underdense amorphous InGaZnO$_4$ of density 5.24 g/cm³, O atom (neighbours Ga at 1.81 Å (which has 4 O), Zn at 1.93 Å (4 O), In at 2.04 Å (5 O)), defect-free, quenched sample 5, 1 eV broadening, energy scale calibrated to ZnO's measured peak by LAK with a full core hole on r²SCAN geometries (remark: not checked against measurements; a learned potential made the glass) → σ$_{peak}$ (O K-edge absorption, 1st of 4 peaks) 0.98 Mb, X-ray absorption cross-section σ at the 2nd of 4 O K-edge peaks 0.77 Mb, oxygen K-edge X-ray absorption cross section at peak 3 of 4 0.79 Mb, O K-edge XAS peak cross-section (peak 4 of 4) 0.71 Mb
non-crystalline Ga-Zn oxide of metal composition Ga:Zn = 2:1, O atom (neighbours Ga at 1.80 Å (which has 4 O), Ga at 1.83 Å (4 O)), defect-free, quenched sample 6, 1 eV broadening, energy scale calibrated to ZnO's measured peak by LAK with a full core hole on r²SCAN geometries (remark: not checked against measurements; a learned potential made the glass) → σ$_{peak}$ (O K-edge absorption, 1st of 2 peaks) 1.20 Mb, X-ray absorption cross-section σ at the 2nd of 2 O K-edge peaks 0.86 Mb